Within RPBE-D3(0) on r2SCAN+rVV10 geometries, a lone CH4 molecule on substrate-free graphene with a C6 ring vacancy whose 6 perimeter carbon sites are occupied by nitrogen (remark: r2SCAN+rVV10 missed its lab check on the few such cases measured; the molecule can also react with the sheet; partly strain, at r2SCAN+rVV10's lattice constant) is found to have a permeation TS energy (gas-phase reference) of 1.41 eV and a translocation barrier measured from the physisorption minimum of 1.58 eV.